crystal	symmetry	functional	result
BiScSe₃	P2₁/m	r²SCAN	lattice constant a 6.764 Å; lattice constant b 4.000 Å; lattice constant c 10.68 Å; density 5.762 g/cm³; mean distance to the nearest neighbour 2.733 Å; β of the conventional cell 101.8 °
ZnRuCa	Imma	r²SCAN	lattice constant a 5.154 Å; lattice constant b 5.453 Å; lattice constant c 7.674 Å; density 6.360 g/cm³; mean distance to the nearest neighbour 2.770 Å
V₃Ta₂	Fmmm	r²SCAN	lattice constant a 3.173 Å; lattice constant b 4.545 Å; lattice constant c 21.17 Å; density 11.20 g/cm³; mean distance to the nearest neighbour 2.555 Å
PbVO₂	R3̄m	GGA-PBEsol	lattice constant a 3.088 Å; lattice constant c 20.69 Å; density 8.460 g/cm³; mean distance to the nearest neighbour 2.140 Å; shortest distance from Pb to its first shell of neighbours 2.492 Å; longest distance from Pb to its first shell of neighbours 2.492 Å